Calculated properties

Calculations on an isolated pair of neutral S and I atoms (lowest electronic state found, head-on collision, by centre-of-mass energy) with scalar-relativistic MP2 (remark: not checked against measurements) yield a distance of closest approach (at 1000 eV) of 0.584 Å.